Formula	Space group	Case	Theory	Result
rhombohedral Co3NiGe3Si	R3, rhombohedral	(10-10) plane strained biaxially by -2.4%, remaining dimensions unchanged	r2SCAN meta-GGA	density of states within about 0.2 eV of the Fermi level 0.388 states/eV per atom; energy relative to the unstrained cell 19.74 meV/atom; mean in-plane stress, positive in tension -12.07 GPa
tetragonal SnCo2Sc	P4/mmm, tetragonal	33% unlike-species pairs, P4/mmm ordering	r2SCAN meta-GGA	theoretical band gap 0.00 eV
RbCr5S8	C2/m	+1% biaxial strain in the (001) plane	mTASK	largest spin moment on one atom 3.422 μB
orthorhombic Bi2SnSr2	Immm, orthorhombic	-	PET-OMAD-S (machine-learned potential)	shear modulus (Hill average) 18.73 GPa; Young's modulus (Hill average) 47.69 GPa; Poisson's ratio (Hill average) 0.273; longitudinal speed of sound in a polycrystal 2.920 km/s; transverse speed of sound in a polycrystal 1.631 km/s; elastic Debye temperature 167.5 K